Compound, Space group, Case, Theory, Remark, Result
molybdite (molybdic anhydride), -, "Pd(Mo) center, 25% Pd", r2SCAN+rVV10, -, total spin moment per cell 2.056 Bohr magnetons; highest spin magnetic moment among all atomic sites 0.866 Bohr magnetons
delafossite CuInO2, R-3m, "Ni substituting for In, 1 in 7", DFT (PBEsol), -, total spin moment per cell 1 Bohr magnetons; highest spin magnetic moment among all atomic sites 0.880 Bohr magnetons
VSn4S3Se7, P3m1, "Sb substituting for Sn (site 2 of 4), 1 in 12", rVV10, "doubtful: the cells may differ in a second way, such as a distortion that only some of them made, so their differences needn't come from the stated change", total spin moment per cell 3.198 Bohr magnetons
orthorhombic magnesium nickel oxide MgNiO2, "Pmmm, orthorhombic", "Fe(Ni) center, 1 in 8", DFT (PBEsol), "doubtful: the moment doesn't fit the electron count, so bands are partly filled on this k-mesh", total spin moment per cell 2.228 Bohr magnetons; highest spin magnetic moment among all atomic sites 3.291 Bohr magnetons
hafnium titanium platinum selenide HfTiPt2Se8, -, "Nb(Pt) center (site 1 of 2) in a sheet, 1 in 4", r2SCAN meta-GGA, -, total spin moment per cell 1 Bohr magnetons; highest spin magnetic moment among all atomic sites 0.434 Bohr magnetons
CuAu-ordered copper indium disulfide, "P-4m2, tetragonal", "Ti(In) center, 1 in 8", DFT-LDA, doubtful, total spin moment per cell 0.000 Bohr magnetons; highest spin magnetic moment among all atomic sites 0.000 Bohr magnetons
monoclinic InAl2N2P, "Cm, monoclinic", "V(P)^{0} center (next to 4 Al), 36-atom cell", DFT (PBEsol), doubtful, total spin moment per cell 0.333 Bohr magnetons; highest spin magnetic moment among all atomic sites 0.020 Bohr magnetons
tetragonal K5PdO2Br, "P4/mmm, tetragonal", "K(i)^{0} center, 36-atom cell", BEEF-vdW, -, total spin moment per cell 1.001 Bohr magnetons; highest spin magnetic moment among all atomic sites 0.020 Bohr magnetons